Computed values

titanium hafnium molybdenum silicide Ti₂HfMoSi₄ in No. 25 by DFT (PBEsol) => density of states within about 0.2 eV of the Fermi level 0.649 states/eV per atom
CoCu3 in Pmm2 by WC => density of states within about 0.2 eV of the Fermi level 0.837 states/eV per atom, spin polarisation near the Fermi level -54.45 %, largest spin moment on one atom 1.440 μB
Cs₂PbBrI₅ in No. 107 by vdW-DF (remark: doubtful) => density of states within about 0.2 eV of the Fermi level 0.354 states/eV per atom
WC-type niobium(III) nitride, (101̄0) biaxial strain, ε = -2.4% by DFT (LDA) => density of states within about 0.2 eV of the Fermi level 0.128 states/eV per atom, energy relative to the unstrained cell 31.64 meV/atom, mean in-plane stress, positive in tension -20.24 GPa
cobalt tin hydride CoSnH₃ in No. 63, uniaxial [001] strain of +1.5% by DFT (LDA) => density of states within about 0.2 eV of the Fermi level 0.334 states/eV per atom, energy relative to the unstrained cell 0.638 meV/atom, uniaxial stress, positive in tension 1.443 GPa
molybdenum titanium boride MoTiB₂ in No. 109, same cell size and shape as MoMnB₂ by DFT (LDA) => density of states within about 0.2 eV of the Fermi level 0.213 states/eV per atom
Ag-Cu-Sn compound Ag₂CuSn in No. 11, uniaxial [001] strain of +0.5% by DFT (PBE) => density of states within about 0.2 eV of the Fermi level 0.248 states/eV per atom
Fe4PbSi3 in R3 by revPBE => density of states within about 0.2 eV of the Fermi level 0.822 states/eV per atom, spin polarisation near the Fermi level -76.59 %, largest spin moment on one atom 1.534 μB
titanium chromium aluminum carbide TiCr₃Al₂C₂ in No. 156, +3% strain along [112̄0], no Poisson relaxation by DFT (PBEsol) => density of states within about 0.2 eV of the Fermi level 0.631 states/eV per atom, energy relative to the unstrained cell 10.68 meV/atom, uniaxial stress, positive in tension 9.741 GPa
NbWS4 in P-6m2 by PBE+D3(BJ) => density of states within about 0.2 eV of the Fermi level 0.421 states/eV per atom
Au-Zn compound Au₇Zn in No. 10, uniaxial [010] strain of -1.5% by DFT (PBEsol) => density of states within about 0.2 eV of the Fermi level 0.302 states/eV per atom, energy relative to the unstrained cell 1.295 meV/atom, uniaxial stress, positive in tension -1.405 GPa
PtIrGeSi in No. 6 by DFT (PBE) => density of states within about 0.2 eV of the Fermi level 0.159 states/eV per atom
tantalum monoarsenide in No. 186 by LAK => density of states within about 0.2 eV of the Fermi level 1.171 states/eV per atom, mean Fermi velocity 3.734 10⁵ m/s
calcium disilicide in No. 225 by LAK => density of states within about 0.2 eV of the Fermi level 0.430 states/eV per atom, mean Fermi velocity 6.017 10⁵ m/s, energy relative to the R-3m structure 1067 meV/atom
CsCl-type ruthenium monoaluminide, (001) biaxial strain, ε = +1.2% by DFT (PBE) => density of states within about 0.2 eV of the Fermi level 0.809 states/eV per atom, mean Fermi velocity 5.447 10⁵ m/s, energy relative to the unstrained cell 3.924 meV/atom, mean in-plane stress, positive in tension 3.774 GPa
WGeSi in No. 107 by DFT (PBE) => density of states within about 0.2 eV of the Fermi level 0.177 states/eV per atom, mean Fermi velocity 4.779 10⁵ m/s
Pt₂Pd₂GeSi₃ in No. 6, uniaxial [010] strain of -0.75% by DFT (PBE) => density of states within about 0.2 eV of the Fermi level 0.274 states/eV per atom
vanadium chromium nitride VCr₂N₃ in No. 187 by DFT (PBE) => density of states within about 0.2 eV of the Fermi level 0.650 states/eV per atom
WSiC₂ in No. 186 by DFT (PBE) => density of states within about 0.2 eV of the Fermi level 0.362 states/eV per atom
Hg₃STe₂ in No. 164 by WC => density of states within about 0.2 eV of the Fermi level 0.485 states/eV per atom
platinum antimonide PtSb in No. 194, input structure: wurtzite (B4) by DFT (LDA) (remark: doubtful) => density of states within about 0.2 eV of the Fermi level 0.628 states/eV per atom, mean Fermi velocity 6.936 10⁵ m/s
In2NP in P3m1 by DFT (r2SCAN) => density of states within about 0.2 eV of the Fermi level 0.093 states/eV per atom
TaNb2C3 in Immm, -0.75% uniaxial strain along [001] by PW91 => density of states within about 0.2 eV of the Fermi level 0.338 states/eV per atom
α-wolfram by DFT (PBEsol) => density of states within about 0.2 eV of the Fermi level 0.449 states/eV per atom, mean Fermi velocity 8.231 10⁵ m/s, shear modulus (Hill average) 158.0 GPa, Young's modulus (Hill average) 407.9 GPa, elastic constant C11 546.4 GPa, elastic constant C12 215.4 GPa; vs experimental value: shear modulus 160 GPa (bcc, polycrystal), Young's modulus 411 GPa (isotropic), C11 501 GPa (bcc, single crystal, 298 K), C12 204.53 GPa (bcc, single crystal, 300 K, adiabatic)